Simulation summary

| Crystal | Space group | Method | Bulk modulus B [GPa] |
|---|---|---|---|
| rubidium copper chloride Rb3Cu2Cl9 | R-3c, No. 167 | DFT-r2SCAN | 14 |